DFT results

| compound | symmetry | system | method | remark | result |
|---|---|---|---|---|---|
| one Ne atom on free-standing monolayer h-BN with a six-atom hole (one ring) whose 6 rim atoms each carry one H | - | - | r²SCAN+rVV10 | r2SCAN+rVV10 missed its lab check on the few such cases measured | relative energy of the membrane-crossing TS (free gas + sheet = 0) 0.68 eV; physisorption energy E_phys (negative if exothermic) -0.064 eV; penetration barrier relative to the physisorption minimum 0.74 eV |
| gaseous [ZnHF]2 | - | - | PBE0-D3(BJ) | - | permanent dipole moment 0.00 D; ε_HOMO -8.84 eV; computed ΔE_HOMO-LUMO 7.98 eV; zero-point correction 45.5 kJ/mol; standard molar entropy at 298 K 330 J/(mol K); harmonic wavenumber of the strongest infrared band 438 cm⁻¹ |
| cubic diamond (C) | - | substitutional H, neutral, off-center H, 1 unpaired electron | HSE06 (partly with r²SCAN force constants) + T-matrix and Boltzmann transport | the same calculation in r2SCAN missed its lab check; leaves out scattering by the defect's spin or reorientation; from a small supercell, whose images affect the defect strongly | phonon thermal conductivity at 300 K and a defect density of 1 × 10¹⁷ cm⁻³ 2600 W/mK; k_L (300 K, defect conc. 1e18 cm⁻³) 2480 W/mK; lattice thermal conductivity κ_l (300 K, 1e19 defects/cm³) 1800 W/mK; lattice heat conductivity for 1 × 10²⁰ defects per cubic centimetre at 300 K 766 W/mK |
| layered hexagonal phase of GaN containing magnesium at 16.7% and niobium at 8.33% of the cation sites, constrained to stay flat | - | unstressed, disorder represented by a single Ga36Mg8Nb4N48 quasirandom cell | r²SCAN+rVV10 | - | cell volume per cation 22.57 Å^3; c/a axial ratio 1.349 |
| TaSi2 | P6222, hexagonal | jump of one matrix silicon atom into an adjacent vacant silicon site, migration path of 2.55 Å, initial-to-final site vector (0.32, 0.16, 0.33) in crystal coordinates | r²SCAN + a wind-force scattering model | this method missed its lab check; its sign is often wrong in transition metals | electromigration wind-force coefficient K, Z*_wind × ρ, with j parallel to the jump vector (negative = force in the direction of electron flow) -84 μΩ cm; electromigration wind coefficient K, ρ × Z*_wind, with j ∥ c (negative = force in the direction of electron flow) -52 μΩ cm; wind-force coefficient K, product of the wind effective valence and the resistivity, with current normal to the c axis (negative = pushed with the electron flow) -170 μΩ cm |
| Ga2O3 in the amorphous phase | - | O atom (bonded to 3 Ga at 1.85 to 1.99 Å) (the lower in coupling of 2 such), defect-free, melt-quenched sample 3 | LAK on r²SCAN geometries | such values missed their lab check; a learned potential made the glass; the sign means little, as η is near 1 | ¹⁷O NMR quadrupolar coupling parameter C_Q -4.64 MHz |
| otherwise H-terminated 4H-SiC(000-1) with bilayer steps | - | reaction CH3* + H* → CH4(g) (recombinative desorption) at an atom of a step's edge and a top atom bonded to it (Si-CH3 and C-H), cell cross-section 2.62 nm² parallel to the surface | r²SCAN+rVV10 | - | d(C–H) at the TS (bond formed) 1.33 Å; R(Si-C) in the transition-state geometry, bond broken 2.15 Å; R(C-H) in the transition-state geometry, bond broken 1.63 Å; lower bound on the imaginary frequency of the transition state 1284 cm⁻¹ |
| rutile GeO2 | P42/mnm, tetragonal | P substitutional on Ge, defect charge +1, concentration 1e20 cm⁻³, carrier-phonon scattering not included | PBEsol (partly with r²SCAN force constants) + T-matrix and Boltzmann transport | the same calculation in r2SCAN missed its lab check on dopants that give free carriers; the defect's scattering is probably a little low | average phonon-defect relaxation rate 1/τ at 1.5 THz, force-constant change only 0.13 ns⁻¹; average phonon-defect relaxation rate 1/τ at 2 THz, force-constant change only 0.42 ns⁻¹; average phonon-defect relaxation rate 1/τ at 3 THz, force-constant change only 2.6 ns⁻¹; average phonon-defect relaxation rate 1/τ at 4 THz, force-constant change only 14 ns⁻¹; average phonon-defect relaxation rate 1/τ at 6 THz, force-constant change only 50 ns⁻¹; average phonon-defect relaxation rate 1/τ at 8 THz, force-constant change only 51 ns⁻¹ |
| monoclinic HfO2 | P21/c, monoclinic | Ta substitutional on Hf, charge -1, spin 1, about C1 symmetry, nucleus: Ta with 7 O at 2.10 to 2.26 Å, part of the defect and with the most spin | DD-PBE0 on HSE06 geometries | transition-metal guests' couplings missed their lab check; the orbital term is left out, and may be large; the isotropic part lacks core polarization | A_dip(¹⁸¹Ta) (A∥ = A_iso + 2A_dip) 19.6 MHz |
| Al/Rh-terminated RhAl(110) with adsorbed AlClI2 | - | - | r²SCAN+rVV10//rev-vdW-DF2 | the same calculation in rev-vdW-DF2 missed its lab check on binding energies; a pose with a barely broken bond is lower; some starts fell apart, so it may be short-lived | ΔG_ads (harmonic approximation, 200 °C, 10 Pa) -1.43 eV; ΔG_ads (harmonic approximation, 300 °C, 10 Pa) -1.16 eV; ΔG_ads (harmonic approximation, 400 °C, 10 Pa) -0.90 eV |
| gaseous Sb(vinyl)3 | - | name: trivinylantimony | ωB97M-V//ωB97X-D3(BJ) | not checked against measurements | vertical ionization energy 8.46 eV; adiabatic ionisation energy to the rearranged cation 6.65 eV |
| bare Ge(001) slab with the (2×1) reconstruction | - | band of the rock of SiH3 bonded to Si (2 modes per cell) at the reacting site after the step Si2H6(g) → Si2H5* + H* (at neighbouring atoms of two dimers in one row (bare Ge and bare Ge)), cell covering 2.6 square nanometres | rev-vdW-DF2 | the product may have lower forms | intensity-weighted ⟨ν̃_harm⟩ 483 cm⁻¹ |
| BH2OC(CH3)(CHC(CH3)(O)) adsorbed on the Rh(111) surface | - | - | rev-vdW-DF2 | this method missed its lab check; some starts fell apart, so it may be short-lived | adsorption energy (negative values indicate binding) -1.84 eV; energy of formation from BH3(g), H2O(g), CH4(g) and H2(g) 1.72 eV |
| wurtzite AlN | P63mc, hexagonal | O substitutional on N adjacent to an O substitutional on N, lowest-energy structure taken separately for each charge | DFT-HSE06 | not checked against measurements | formation energy change ΔE_form at the VBM for defect charge -2 and a -1.5% hydrostatic change in cell volume 195 meV; formation energy change ΔE_form at the VBM for defect charge -2 and a +1.5% hydrostatic change in cell volume -204 meV; strain-induced shift in formation energy under -2% in-plane biaxial strain on (001), q = -2, E_F = E_VBM 761 meV; strain-induced shift in formation energy under +2% in-plane biaxial strain on (001), q = -2, E_F = E_VBM -861 meV; ΔE_form (-1% strain, uniaxial stress ∥ [100], q = -2, E_F at VBM, most stable orientation) 150 meV; ΔE_form (+1% strain, uniaxial stress ∥ [100], q = -2, E_F at VBM, most stable orientation) -153 meV |
| NH2OH binding to [Pd(NH2OH)(H2O)3]²⁺ in water (giving [Pd(NH2OH)2(H2O)2]²⁺ + H2O) | - | ligand, in any protonation state: hydroxylamine | r²SCAN-D4/SMD//B3LYP-D4 with no outer waters | the same calculation in ωB97M-V/SMD missed its lab check; the method's mean absolute error on like measurements is 8.8 log units | common logarithm of the equilibrium binding constant at 25 °C 10.6 |
| CrB-type NbB | - | r²SCAN meta-GGA geometry, axes labelled b, a, c from longest to shortest | HSE06 + Boltzmann transport with a constant mean free path | the same calculation in r2SCAN missed its lab check | low-field ordinary Hall constant at 295 K for a field applied along the a direction (positive if hole-like) -5.57 ×10⁻¹⁰ m³/C; initial slope dρ_H/dB of the ordinary Hall resistivity for B ∥ b at 295 K (negative if electron-like) -4.09 ×10⁻¹⁰ m³/C; initial slope dρ_H/dB of the ordinary Hall resistivity at 295 K for B ∥ c (negative if electron-like) -8.57 ×10⁻¹⁰ m³/C; directionally averaged low-field Hall coefficient R_0 at T = 295 K -6.07 ×10⁻¹⁰ m³/C |
| the gas-phase dissociative ionization e⁻ + CH2FO → HCHO + F⁺ + 2 e⁻ | - | parent molecule: fluoromethoxy radical | CCSD(T)//ωB97X-D3(BJ) | not checked against measurements | thermochemical onset at 0 K 19.07 eV |
| wurtzite GaN | - | N monovacancy, charge 0, spin 1/2, about Cs symmetry, nucleus: N with 4 Ga at 1.94 to 1.95 Å, 1.95 Å from the atom with the most spin | DFT-HSE06 | - | smallest-magnitude principal value of the ¹⁴N hyperfine tensor 28.0 MHz; intermediate-magnitude principal value of the ¹⁴N hyperfine tensor 28.1 MHz; largest-magnitude principal value of the ¹⁴N hyperfine tensor 36.9 MHz; core spin-polarisation contribution to the ¹⁴N Fermi contact term -2.49 MHz |
| W-doped anatase TiO2 (2 W on Ti sites and 1 Ti vacancy per 8 formula units) | - | most stable of the configurations tested, unstressed, P2 space group | r²SCAN+rVV10 | not checked against measurements | mean bond distance around W 1.877 Å; effective coordination number of W 5.2; mean bond distance around Ti 1.936 Å; effective coordination number of Ti 5.6 |
| gas-phase reaction W(OtBu)6 + NH3 → W(NH2)(OtBu)5 + tBuOH | - | - | r²SCAN-D4//PBE0-D3(BJ) | not checked against measurements; the barrier from the reactants' complex may be much higher | enthalpy of activation at 298 K (one step, relative to separated reactants) 179.4 kJ/mol |
| amorphous mixed oxide of indium, gallium and zinc in the atomic proportions 10:1:1 | - | O atom (bonded to 4 In; 3.00 Å from the defect) at interstitial H (charge +1; as a hydroxyl; nearest metals In at 2.6 Å, In at 2.7 Å, In at 2.7 Å, Ga at 2.9 Å and In at 3.0 Å) | LAK on r²SCAN geometries | such values missed their lab check; a learned potential made the glass; the sign means little, as η is near 1 | ¹⁷O NMR quadrupolar coupling parameter C_Q -2.48 MHz |
| the gas-phase dissociative ionization e⁻ + Si(NCO) → Si + NCO⁺ + 2 e⁻ | - | - | PBE0-D3(BJ)//ωB97X-D3(BJ) | not checked against measurements | thermochemical onset at 0 K 16.42 eV |
| net reaction MoCl4(gas) + 2 SiH4(gas) → Mo(solid) + 2 SiCl2(gas) + 4 H2(gas) | - | - | rev-vdW-DF2 | this method missed its lab check, putting depositions too far uphill | reaction energy (electronic) 0.07 eV; Gibbs free energy change at 200 °C for gaseous reactants and products each at 1 bar -1.86 eV; Gibbs free energy change at 300 °C for gaseous reactants and products each at 1 bar -2.22 eV; Gibbs free energy change at 400 °C for gaseous reactants and products each at 1 bar -2.59 eV |
| CaF2 | Fm-3m | vacancy of Ca next to interstitial H, in its lowest form at each charge | HSEsol | the supercell may bias an open shell's anisotropy; not checked against measurements | lowest eigenvalue of the elastic dipole tensor in charge state 0 (positive for lattice expansion) -2.8 eV; intermediate principal elastic dipole component, charge 0 (sign convention: positive = expansive) 5.2 eV; largest eigenvalue of the defect force-dipole tensor at charge 0 (positive when the defect expands the lattice) 5.4 eV |